* Ta2Nb3VC3 in P3m1: BEEF-vdW ΔH_f -0.53 eV/atom
* Ni2Ga2Ge in P-3m1: DFT (LDA) (remark: doubtful: it includes the strain energy of another functional's geometry) ΔH_f -0.38 eV/atom
* rhombohedral Mn₄STe₃ in No. 160: DFT (LDA) (remark: not the ground state; doubtful: it includes the strain energy of another functional's geometry) ΔH_f 0.36 eV/atom
* ScPt2In in Cmcm: DFT (LDA) ΔH_f -0.95 eV/atom
* orthorhombic InGa₂AlAs₄ in No. 38: SCAN (remark: doubtful: it includes the strain energy of another functional's geometry) ΔH_f -0.40 eV/atom
* cubic Ti₂IrRh in No. 225: DFT-r2SCAN ΔH_f -0.85 eV/atom
* monoclinic Al₂S₂IBr in No. 8: rev-vdW-DF2 ΔH_f -1.23 eV/atom
* triclinic Ag₂HgPbS₂TeSe in No. 1: DFT-r2SCAN ΔH_f -0.18 eV/atom